Calculations on thermal Cu ALD on a Cu(111) surface with [Cu(Me-amd)]2 as precursor and Si₂H₆ as co-reactant (doses: 10 Pa for 2 s then 100 Pa for 10 s, with 5 s purges, Me-amd: N,N'-dimethylacetamidinate) with a mean-field microkinetic model on RPBE//rev-vdW-DF2 (worse than guessing on published processes) (remark: this model missed its lab check; the precursor already loosens a ligand as it lands; the model has no sink for the precursor's carbon, so any that stays limits growth; no growth of Cu, with solid Cu15Si4 favoured; that may be false, as this functional puts deposition too far uphill) yield a net Cu growth per cycle (100 °C) of 0.00 atoms/nm² and a net Cu growth per cycle (200 °C) of 0.00 atoms/nm².